Computed values

1. the aqueous cleavage of the Si-O bond of SiF3-OSiH3 (a cluster model of SiO2) by H3PO4, 3 further explicit waters, etchant at 1 mol/L, associative path: PBE0-D3(BJ)/SMD//B3LYP-D4 (remark: this method missed its lab check) relative Gibbs energy of the pre-reactive complex (25 °C, separated reactants as zero) 27.6 kJ mol⁻¹, Gibbs free energy of the first intermediate (adduct) relative to the separated reactants at 25 °C 16.1 kJ mol⁻¹, Gibbs free energy of TS2 (Si–O bond formation) relative to the separated reactants at 25 °C 28.9 kJ mol⁻¹, relative free energy at 25 °C of the adduct formed as the second intermediate, with the sum of the isolated reactants set to zero 19.2 kJ mol⁻¹, ΔG(INT3, adduct) vs. separated reactants at 25 °C 25.6 kJ mol⁻¹, G_rel of TS4 (Si-O scission, H transfer, T = 25 °C, isolated reactants as zero) 52.0 kJ mol⁻¹
2. Si–N bond cleavage in Si(NH2)2F-NHSiH3 (silicon nitride cluster model) via acid hydrolysis with aqueous H3O⁺, 6 additional explicit H₂O, etchant at 1 mol L⁻¹, associative reaction path: ωB97M-V/C-PCM//B3LYP-D4 (remark: this method missed its lab check) relative Gibbs energy of the pre-reactive complex (25 °C, separated reactants as zero) -7.3 kJ mol⁻¹, Gibbs free energy of the first transition state (Si-O bond formation) relative to the separated reactants at 25 °C 7.5 kJ mol⁻¹, Gibbs free energy of the first intermediate (adduct) relative to the separated reactants at 25 °C -14.8 kJ mol⁻¹, relative free energy at 25 °C of the adduct formed as the second intermediate, with the sum of the isolated reactants set to zero -18.5 kJ mol⁻¹, relative free energy of TS3 (2 H transfers, 25 °C, isolated reactants = 0) -12.4 kJ mol⁻¹, ΔG(INT3, adduct) vs. separated reactants at 25 °C -64.0 kJ mol⁻¹
3. hydrolytic cleavage of Si–H by liquid water in the Si(GeH3)F2–H cluster representing SiGe, in neat water with 3 additional explicit waters, associative route: PBE0-D3(BJ)/SMD//B3LYP-D4 (remark: this method missed its lab check) relative Gibbs energy of the pre-reactive complex (25 °C, separated reactants as zero) 21.7 kJ mol⁻¹, Gibbs free energy of the first transition state (Si-O bond formation and 2 H transfers) relative to the separated reactants at 25 °C 43.7 kJ mol⁻¹, relative Gibbs energy of the intermediate adduct (25 °C, separated reactants taken as zero) 24.6 kJ mol⁻¹, ΔG‡ of TS2 (Si–H scission with H transfer, 25 °C) measured from the separated reactants 56.5 kJ mol⁻¹, relative free energy of the product complex (PC) at 25 °C, with the sum of the isolated reactants set to zero -78.1 kJ mol⁻¹
4. OH⁻-induced rupture of the Si–C bond of Si(CH2SiH3)(OH)2-CH2SiH3 (a molecular model of SiC or SiCO) in aqueous media, 3 additional explicit H₂O, etchant at 1 mol L⁻¹, associative reaction path: ωB97M-V/SMD//B3LYP-D4 (remark: this method missed its lab check) relative Gibbs energy of the pre-reactive complex (25 °C, separated reactants as zero) -8.9 kJ mol⁻¹, Gibbs free energy of the first transition state (Si-O bond formation) relative to the separated reactants at 25 °C 54.7 kJ mol⁻¹, relative Gibbs energy of the intermediate adduct (25 °C, separated reactants taken as zero) 39.4 kJ mol⁻¹, ΔG‡(TS2) with respect to the separated reactants for Si–C scission with H transfer at 25 °C 101.9 kJ mol⁻¹, relative free energy of the product complex (PC) at 25 °C, with the sum of the isolated reactants set to zero -89.0 kJ mol⁻¹
5. the aqueous cleavage of the Si-H bond of Si(SiH3)3-H (a cluster model of silicon) by water (helped by F⁻), 3 further explicit waters, etchant at 1 mol/L, associative path: DLPNO-CCSD(T)/CBS//B3LYP-D4 plus ωB97M-V/SMD solvation (remark: this method missed its lab check) relative Gibbs energy of the pre-reactive complex (25 °C, separated reactants as zero) 32.1 kJ mol⁻¹, Gibbs free energy of the first transition state (Si-O bond formation and 2 H transfers) relative to the separated reactants at 25 °C 124.7 kJ mol⁻¹, relative Gibbs energy of the intermediate adduct (25 °C, separated reactants taken as zero) 107.5 kJ mol⁻¹, ΔG‡ of TS2 (Si–H scission with H transfer, 25 °C) measured from the separated reactants 139.4 kJ mol⁻¹, relative free energy of the product complex (PC) at 25 °C, with the sum of the isolated reactants set to zero -15.0 kJ mol⁻¹
6. the aqueous cleavage of the Si-O bond of SiF3-OSi(OH)3 (a cluster model of SiO2) by H2F3⁻, 3 further explicit waters, etchant at 1 mol/L, associative path: PBE0-D3(BJ)/SMD//B3LYP-D4 (remark: this method missed its lab check) relative Gibbs energy of the pre-reactive complex (25 °C, separated reactants as zero) 1.3 kJ mol⁻¹, Gibbs free energy of the first transition state (Si-F bond formation) relative to the separated reactants at 25 °C 10.4 kJ mol⁻¹, Gibbs free energy of the first intermediate (adduct) relative to the separated reactants at 25 °C -23.2 kJ mol⁻¹, free energy of the second transition state (Si–F bond formation and hydrogen transfer) with respect to the isolated reactants at 25 °C 3.8 kJ mol⁻¹, relative free energy at 25 °C of the adduct formed as the second intermediate, with the sum of the isolated reactants set to zero -17.9 kJ mol⁻¹, ΔG(INT3, adduct) vs. separated reactants at 25 °C -25.8 kJ mol⁻¹
7. the aqueous cleavage of the Si-N bond of Si(OPO(OH)2)(OH)2-NHSiH3 (a cluster model of nitride in phosphoric acid) by water, 3 further explicit waters, in pure water, associative path: ωB97M-V/C-PCM//B3LYP-D4 (remark: this method missed its lab check) relative Gibbs energy of the pre-reactive complex (25 °C, separated reactants as zero) -20.2 kJ mol⁻¹, Gibbs free energy of the first transition state (Si-O bond formation) relative to the separated reactants at 25 °C 14.5 kJ mol⁻¹, Gibbs free energy of the first intermediate (adduct) relative to the separated reactants at 25 °C 14.3 kJ mol⁻¹, relative free energy at 25 °C of the adduct formed as the second intermediate, with the sum of the isolated reactants set to zero -24.3 kJ mol⁻¹, ΔG(separated reactants → Si-N cleavage TS3) at 25 °C -9.6 kJ mol⁻¹, relative free energy of the product complex (PC) at 25 °C, with the sum of the isolated reactants set to zero -59.2 kJ mol⁻¹
8. B–O bond cleavage in B(OH)2-OSi(OH)3 (a borosilicate glass cluster model) by NH3 in aqueous solution, 3 additional explicit H₂O, etchant at 1 mol L⁻¹, associative reaction path: LC-ωPBE-D3(BJ)/SMD//B3LYP-D4 (remark: this method missed its lab check) relative Gibbs energy of the pre-reactive complex (25 °C, separated reactants as zero) 22.6 kJ mol⁻¹, Gibbs free energy of the first transition state (B-N bond formation) relative to the separated reactants at 25 °C 45.3 kJ mol⁻¹, Gibbs free energy of the first intermediate (adduct) relative to the separated reactants at 25 °C 3.7 kJ mol⁻¹, Gibbs free energy of TS2 (3 H transfers) relative to the separated reactants at 25 °C 78.7 kJ mol⁻¹, relative free energy at 25 °C of the adduct formed as the second intermediate, with the sum of the isolated reactants set to zero 79.9 kJ mol⁻¹, ΔG(separated reactants → B-O cleavage TS3) at 25 °C 95.5 kJ mol⁻¹
9. aqueous cleavage of the Si-O bond of Si(CH(CH3)2)(OH)2-OSiH3 (a cluster model of a low-k film or a silane's monolayer) by acid hydrolysis with H3O⁺, 3 additional explicit H₂O, etchant at 1 mol L⁻¹, associative reaction path: r2SCAN-D4/SMD//B3LYP-D4 (remark: this method missed its lab check; probably too high, as the hydronium must stay beside the bond) relative Gibbs energy of the pre-reactive complex (25 °C, separated reactants as zero) 26.3 kJ mol⁻¹, relative Gibbs energy of the intermediate adduct (25 °C, separated reactants taken as zero) 94.0 kJ mol⁻¹, relative free energy of the product complex (PC) at 25 °C, with the sum of the isolated reactants set to zero 40.5 kJ mol⁻¹
10. the aqueous cleavage of the Si-O bond of Si(OH)2-O in the ring Si(OH)2O(SiH2O)3 (a cluster model of SiO2) by HF2⁻, 3 further explicit waters, etchant at 1 mol/L, associative path: ωB97M-V/SMD//B3LYP-D4 (remark: this method missed its lab check) relative Gibbs energy of the pre-reactive complex (25 °C, separated reactants as zero) 13.2 kJ mol⁻¹, Gibbs free energy of the first transition state (Si-F bond formation) relative to the separated reactants at 25 °C 38.6 kJ mol⁻¹, relative Gibbs energy of the intermediate adduct (25 °C, separated reactants taken as zero) 25.0 kJ mol⁻¹, Gibbs free energy of TS2 (Si–O bond cleavage with H transfer) relative to the separated reactants at 25 °C 36.6 kJ mol⁻¹, relative free energy of the product complex (PC) at 25 °C, with the sum of the isolated reactants set to zero 16.0 kJ mol⁻¹
11. aqueous oxidation of the Si-C bond of SiF3-CH3 (a cluster model of a low-k organosilicate) by HO2⁻, with 3 extra water molecules treated explicitly, 1 mol L⁻¹ etchant, oxidation via a multistep mechanism: r2SCAN-D4/SMD//B3LYP-D4 (remark: this method missed its lab check) relative Gibbs energy of the pre-reactive complex (25 °C, separated reactants as zero) 30.0 kJ mol⁻¹, relative Gibbs energy of the intermediate adduct (25 °C, separated reactants taken as zero) -23.5 kJ mol⁻¹, Gibbs energy of the second transition state relative to the separated reactants (Si-O forms, C-O forms, Si-C breaks, O-O breaks and H transfer, 25 °C) 26.3 kJ/mol, relative free energy of the product complex (PC) at 25 °C, with the sum of the isolated reactants set to zero -377.7 kJ mol⁻¹
12. H3PO4-aided reaction of Si(NH2)2(OH)-N(SiH3)2 (SiN cluster model) with liquid water to break the Si-N bond, 3 additional explicit H₂O, etchant at 1 mol L⁻¹, associative reaction path: r2SCAN-D4/SMD//B3LYP-D4 (remark: this method missed its lab check) relative Gibbs energy of the pre-reactive complex (25 °C, separated reactants as zero) -7.8 kJ mol⁻¹, Gibbs free energy of the first transition state (Si-O bond formation) relative to the separated reactants at 25 °C -3.3 kJ mol⁻¹, Gibbs free energy of the first intermediate (adduct) relative to the separated reactants at 25 °C -34.9 kJ mol⁻¹, Gibbs free energy of the second transition state (H transfer) relative to the separated reactants at 25 °C -21.5 kJ mol⁻¹, relative free energy at 25 °C of the adduct formed as the second intermediate, with the sum of the isolated reactants set to zero -55.9 kJ mol⁻¹, free-energy change at 25 °C on going from the isolated reactants to the third transition state (formation of the Si-O bond) -37.1 kJ mol⁻¹
13. aqueous Ga(OH)2(H2O)-PH2 + OH⁻ reaction (Ga–P cleavage, GaP cluster model), 1 further explicit water, etchant at 1 mol/L, hydrolysis: DLPNO-CCSD(T)/CBS//B3LYP-D4 plus ωB97M-V/SMD solvation (remark: this method missed its lab check; includes the metal's uptake of water; the metal may hold too few waters; with so few waters the separated reactants lie too high, so the etchant seems too reactive) relative Gibbs energy of the pre-reactive complex (25 °C, separated reactants as zero) -77.7 kJ mol⁻¹, Gibbs free energy of the first transition state (Ga-O bond formation and Ga-P bond cleavage) relative to the separated reactants at 25 °C 27.6 kJ mol⁻¹, Gibbs energy of the intermediate relative to the separated reactants (with the bond broken and no new group other than water on the metal, 25 °C) 1.4 kJ/mol, relative free energy of the product complex (PC) at 25 °C, with the sum of the isolated reactants set to zero -91.2 kJ mol⁻¹
14. ethylenediamine-assisted hydrolysis of the Si–N bond in the silicon nitride cluster model Si(NH2)3-NHSiH3 in aqueous solution, 3 additional explicit H₂O, etchant at 1 mol L⁻¹, associative reaction path: r2SCAN-D4/SMD//B3LYP-D4 (remark: this method missed its lab check) relative Gibbs energy of the pre-reactive complex (25 °C, separated reactants as zero) 13.9 kJ mol⁻¹, Gibbs free energy of the first transition state (Si-O bond formation) relative to the separated reactants at 25 °C 61.9 kJ mol⁻¹, Gibbs free energy of the first intermediate (adduct) relative to the separated reactants at 25 °C 53.6 kJ mol⁻¹, Gibbs free energy of the second transition state (H transfer) relative to the separated reactants at 25 °C 48.9 kJ mol⁻¹, relative free energy at 25 °C of the adduct formed as the second intermediate, with the sum of the isolated reactants set to zero 45.7 kJ mol⁻¹, Gibbs energy ΔG of transition state 3 (hydrogen transfer step) with respect to infinitely separated reactants at 25 °C 41.5 kJ mol⁻¹
15. aqueous cleavage of the Sn-O bond of Sn(OH)3-OGa(OH)2(H2O) (a cluster model of an oxide of In, Ga, Zn or Sn, such as IGZO or ITO) by H3PO4, microsolvated by 3 extra waters, 1 mol/L etchant, metal binds the entering ligand first: LC-ωPBE-D3(BJ)/SMD//B3LYP-D4 (remark: this method missed its lab check; includes the metal's uptake of water; the metal may hold too few waters; forms with a further bridge, which can be much lower, were left out) relative Gibbs energy of the pre-reactive complex (25 °C, separated reactants as zero) -36.8 kJ mol⁻¹, Gibbs free energy of the first transition state (Sn-O bond formation) relative to the separated reactants at 25 °C -27.8 kJ mol⁻¹, ΔG of the first intermediate (bond unbroken, new non-aqua ligand on the metal) vs. separated reactants at 25 °C -50.2 kJ mol⁻¹, Gibbs free energy of TS2 (2 H transfers) relative to the separated reactants at 25 °C -50.3 kJ mol⁻¹, relative Gibbs energy ΔG of INT2 (bond uncleaved, incoming non-water group bound to the metal, 25 °C, separated reactants as zero) -96.8 kJ mol⁻¹, free-energy change at 25 °C on going from the isolated reactants to the third transition state (formation of the Sn-O bond) -68.8 kJ mol⁻¹
16. aqueous oxidation of the Ge-Ge bond of GeH2(GeH3)-GeH3 (a cluster model of germanium) by peracetic acid with HF, one-step oxidation mechanism, with 3 additional explicit waters, etchant as a preformed complex at 1 M: r2SCAN-D4/SMD//B3LYP-D4 (remark: this method missed its lab check) relative Gibbs energy of the pre-reactive complex (25 °C, separated reactants as zero) 26.4 kJ mol⁻¹, Gibbs energy of the transition state relative to the separated reactants (2 Ge-O bonds form, Ge-Ge breaks, O-O breaks and H transfer, 25 °C) 88.7 kJ/mol, relative free energy of the product complex (PC) at 25 °C, with the sum of the isolated reactants set to zero -325.9 kJ mol⁻¹